Simulation summary

MoNiAs in P-62m, (10-10) surface, 10.3 Å film by DFT-PBEsol => γ_surf 2.05 J m⁻²
CaPtGa in P-6m2, (11-20) surface, 8.6 Å film by r2SCAN+SOC (remark: doubtful: it includes the strain energy of another functional's geometry) => γ_surf 1.08 J m⁻²
MgCo4Ga3 in R-3m, (11-20) surface, 8.1 Å film by DFT-HSE06 (remark: doubtful: it includes the strain energy of another functional's geometry) => γ_surf 2.08 J m⁻²
orthorhombic Co2Pt2Cu in Imm2, (010) surface, t_film = 3.6 Å by GAM (remark: doubtful: it includes the strain energy of another functional's geometry) => γ_surf 1.78 J m⁻²
tetragonal BaMnP in P4/nmm, (100) surface, t_film = 9.4 Å by SevenNet-l3i5 (machine-learned potential) => γ_surf 0.38 J m⁻²
RaCd2Sb2 in P-3m1, (11-20) surface, 12.0 Å film by DFT-r2SCAN => γ_surf 0.44 J m⁻²
cubic Mn2FeGa in Fm-3m, (110) surface, t_film = 6.1 Å by HSE12 (remark: doubtful: it includes the strain energy of another functional's geometry) => γ_surf 1.03 J m⁻²
orthorhombic Ca2ZrO4 in Pbam, (010) surface, t_film = 14.7 Å by DFT-HSE06 => γ_surf 1.16 J m⁻²
ThCr2Si2-type NpFe2Ge2, (100) surface, t_film = 4.0 Å by r2SCAN+SOC (remark: doubtful: it includes the strain energy of another functional's geometry) => γ_surf 1.40 J m⁻²
rhombohedral ordered In0.75Al0.25N in R-3m, (11-20) surface, t_film = 8.0 Å by DFT-PBEsol => γ_surf 1.74 J m⁻²
triclinic La3Pt3Ge in P-1, (010) surface, t_film = 10.9 Å by DFT-PBEsol => γ_surf 0.87 J m⁻²
tetragonal Cr3Mn4 in I4/mmm, (001) surface, t_film = 9.7 Å by SevenNet-l3i5 (machine-learned potential) => γ_surf 3.77 J m⁻²
hexagonal Ta4ZnGaC2 in P-6m2, (11-20) surface, t_film = 4.6 Å by SevenNet-l3i5 (machine-learned potential) => γ_surf 2.22 J m⁻²
tetragonal Rh5CoAl4 in P4/mmm, (110) surface, t_film = 6.3 Å by DFT-PBEsol => γ_surf 2.20 J m⁻²
AuCu3Al2 in I41/amd, (001) surface, 23.0 Å film by EAM (force field) => γ_surf 1.23 J m⁻²
Ba2CdAsBi in Cmc21, (100) surface, 9.4 Å film by DFT-PBEsol => γ_surf 0.65 J m⁻²